Simulation summary

Compound; Symmetry; Case; Method; Remark; Work function [eV]; experiment
LaMnAs; -; (100) film, about 8 Å thick (on the ordered crystal's own axes); DFT-PBEsol; -; 2.72; -
MoZrN2(11-20) surface; P-6m2; d_slab = 5.9 Å; DFT-PBE; -; 3.74; -
hexagonal close-packed Al(10-10) surface; -; d_slab = 7.4 Å; revPBE+D3(BJ); -; 4.05; Al (phase not stated): work function 4.28 eV (electrode, literature value used for barrier calculation)
ZrSi2-type HfGe2(001) surface; -; d_slab = 3.7 Å; DFT (LDA); -; 4.53; -
ordered TiSi0.5Ge0.5(100) surface; C2/m; d_slab = 4.4 Å; DFT-PBEsol; -; 3.69; -
Al3Ru2(001) surface; I4/mmm; d_slab = 14.2 Å; DFT-PBE; doubtful: the k-mesh, or the interpolation on it, may be too coarse; 3.37; -
InLa3; -; (111)-cut slab, thickness ≈ 9 Å, Mg substituted for the outermost In; optB88-vdW; -; 3.27; -
CuO; -; (101) film, about 10 Å thick, with S for the outermost O; DFT-PBEsol; -; 5.15; -
fcc Zr(001) surface; -; d_slab = 6.7 Å; DFT-PBEsol; -; 3.89; Zr (P63/mmc): work function 3.93 eV (photoelectric)
ordered W0.5Mo0.5Si2(100) surface; Cmmm; d_slab = 11.2 Å; DFT-PBEsol; -; 4.57; -
NiCoGeSi(001) surface; P21/m; d_slab = 17.5 Å; DFT-PBEsol; -; 4.57; -
MoPt2-type Pt2V(001) surface; Immm; d_slab = 12.6 Å; DFT-r2SCAN; -; 5.25; -
ScSrSi4(100) surface; I-4m2; d_slab = 6.3 Å; DFT-r2SCAN; -; 3.53; -
PdAgAu2(11-20) surface; P-6m2; d_slab = 8.7 Å; DFT-r2SCAN; -; 4.74; -
ordered Hf0.5Zr0.5N(100) surface; Pmmn; d_slab = 9.4 Å; DFT-r2SCAN; -; 3.95; -
Cu5Pt(10-10) surface; P-3m1; d_slab = 6.8 Å; DFT-PBE; -; 4.83; -